Computed values

[r2SCAN] Ge₂Th in Cmcm, #63: formation energy = -0.65 eV/atom
[r2SCAN] SbTe₃Y₄ in R3̄m, #166: density = 6.05 g/cm³, energy above competing phases = 20 meV/atom, states at Fermi level = 0.49 per eV per atom
[r2SCAN] NSc₂ in Fd3̄m, #227: shear modulus = 66 GPa, Young's modulus = 165 GPa
[r2SCAN] Fe₃Si₂V in C2/m, #12, NM calculation: density = 7.16 g/cm³, cohesive energy = 4.94 eV/atom, states at Fermi level = 0.85 per eV per atom
[HSE06] Cd₂CuInS₄ in Cm, #8: volume = 23.6 Å³/atom
[r2SCAN+U+rVV10] Cu₃Mn₄O₁₂Sr in Im3̄, #204: density = 6.07 g/cm³, energy above competing phases = -7 meV/atom
[an independent-particle absorption spectrum (r2SCAN, shifted to HSE06's gap)] O₉YZr₄ in P1, #1: calculated height of the onset of absorption above the band gap = 0.13 eV, birefringence at 589 nm = 0.274, refractive index at 589 nm = 2.02
[r2SCAN] O₈SiTi₃ in P4̄3m, #215: bulk modulus = 263 GPa
[r2SCAN, for one domain at 0 K] Al₂GeN₄Zn in Pmn2₁, #31: size of the longitudinal piezoelectric coefficient d along c = 3.1 pC/N
[r2SCAN+rVV10] SrRh4Sb2 in I4/mcm: plasma frequency along a = 2.13 eV, plasma frequency along b = 2.13 eV, plasma frequency along c = 2.58 eV, highest plasma frequency of any direction = 2.58 eV
[r2SCAN+rVV10] monoclinic Dy₂O₃ in C2/m, #12 (remark: 4f levels left out): calculated band gap = 4.57 eV; vs experiment: Dy2O3 (Ia-3): band gap 5.0 eV
[r2SCAN] Hg₆La in P4/mmm, #123: density = 11.91 g/cm³, energy above competing phases = 21 meV/atom, cohesive energy = 1.24 eV/atom, states at Fermi level = 0.51 per eV per atom
[r2SCAN] ordered Hf₀.₅Ti₂.₅C₂ in Cm, #8: volume = 12.6 Å³/atom
[isotropic Eliashberg theory in r2SCAN] MnP-type PdSi in Pnma, #62: superconducting temperature by isotropic Eliashberg theory = 0.1 K; vs experiment: superconducting temperature 0.93 K (B31)
[r2SCAN, with a core hole] Hf₃Si₂ in P4/mbm, #127, element: Hf: mean Hf 4f7/2 binding energy with a core hole = 13.80 eV, range of the Hf 4f7/2 binding energies over the sites = 0.28 eV
[r2SCAN] Ca₃LaSi₈ in P4̄m2, #115: net magnetic moment = 0.00 μB/atom